Simulation summary

compound; case; functional; remark; result
the reaction cyclo[C(CH2CH2)CH(O)CHCHCHCH]* → cyclo[C(CH2CH)CH(O)CHCHCHCH]* + H* on Ru(10-11); -; r²SCAN+rVV10//rev-vdW-DF2; not checked against measurements; reaction energy for separately adsorbed reactants and products -0.40 eV
cleavage of the N,N'-dimethylacetamidinate ligand from IrO(Me-amd) adsorbed on Ir(111) (both fragments remaining adsorbed); Me-amd: N,N'-dimethylacetamidinate; harmonic transition-state theory on rev-vdW-DF2; this method missed its lab check on barriers; "log10 of the rate constant of the forward reaction in s⁻¹ at 200 °C 11.5; log10 of the rate constant of the forward reaction in s⁻¹ at 300 °C 11.7; log10 of the rate constant of the forward reaction in s⁻¹ at 400 °C 11.9; common logarithm of the rate constant of the back reaction in s⁻¹ per site, at 300 °C and unit coverages 7.1"